{"formula": "ZrGeO4", "sg": "I41/amd", "case": "biaxially strained by -1% in the (001) plane", "xc": "DD-r2SCANH", "calculated band gap [eV]": 7.42}
{"formula": "A15 V3Ga", "sg": "Pm-3n", "expt.": "band gap 0 eV (β, Cr3Si type, a metal, no gap)", "xc": "GW (G₀W₀@PBEsol)", "calculated band gap [eV]": 0.00}
{"formula": "TiSn2S6", "sg": "P-31m", "xc": "HSE06+D3(BJ)", "calculated band gap [eV]": 0.79}
{"formula": "InGaSSe", "sg": "Pmn21", "xc": "DFT-HSE06", "calculated band gap [eV]": 1.92}
{"formula": "KBa2BiO5", "sg": "Immm", "case": "(010) biaxial strain, ε∥ = -3%, ε⊥ = 0", "xc": "DFT-HSE06", "calculated band gap [eV]": 3.35}
{"formula": "Ta5Au", "sg": "P2/m", "xc": "LAK", "calculated band gap [eV]": 0.00}
{"formula": "Hf2ZrSnSe4S4", "sg": "C2/m", "xc": "rev-vdW-DF2", "calculated band gap [eV]": 0.00}
{"formula": "SiSSe", "sg": "Ima2", "case": "P = 6 GPa", "xc": "HSE06+D3", "calculated band gap [eV]": 2.64}
{"formula": "Ti2Ni", "sg": "I4/mmm", "case": "+2.4% biaxial strain in the (001) plane, other dimensions held", "xc": "WC", "calculated band gap [eV]": 0.00}
{"formula": "InGaAl2N4", "sg": "Amm2", "xc": "TASK", "calculated band gap [eV]": 2.80}
{"formula": "TaRh2Ga", "sg": "P4/mmm", "xc": "AM05", "calculated band gap [eV]": 0.00}
{"formula": "CsRbIn2I6", "sg": "Cm", "case": "on the lattice of CsRbIn2Br6", "xc": "DFT-HSE06", "calculated band gap [eV]": 2.66}
{"formula": "VPtGe", "sg": "P21/m", "xc": "LDA+SOC", "calculated band gap [eV]": 0.00}
{"formula": "CoPtSe4", "sg": "P2/m", "case": "uniaxial strain ∥ [010]: +3%", "xc": "DFT-r2SCAN", "calculated band gap [eV]": 0.00}
{"formula": "AlPO4", "sg": "P21", "case": "biaxially strained by -2.4% in the (001) plane", "expt.": "unstrained AlPO4 (phase not stated): optical gap 8.1 eV", "xc": "DFT (LDA)", "calculated band gap [eV]": 5.68}
{"formula": "Cu3Ga3SiSe8", "sg": "P-4", "xc": "GW (G₀W₀@r2SCAN)", "calculated band gap [eV]": 1.64}